Formula & Space group & Case & Functional & Surface energy [J/m2] \\
\hline
MgCN2 & I-42d & (110) surface, 6.3 Å film & r²SCAN & 0.38 \\